First-principles data

With HSEsol, we obtain for orthorhombic LaIrNi intermetallic (Imma, orthorhombic) an average volume per atom of 17 Å³ per atom. Calculations on tetragonal CdMnSn intermetallic (P4/nmm, tetragonal) with r²SCAN+rVV10 (remark: not the ground state) yield an average volume per atom of 21 Å³ per atom.